{"compound": "orthorhombic In3Pd3Pt3Sc2Zr", "space_group": "Imm2, #44", "system": "-1% biaxial strain in the (100) plane", "method": "HSE", "density of states within about 0.4 eV of the Fermi level [states/eV per atom]": 0.402, "energy relative to the unstrained cell [meV/atom]": 2.582, "mean in-plane stress, positive in tension [GPa]": -2.436}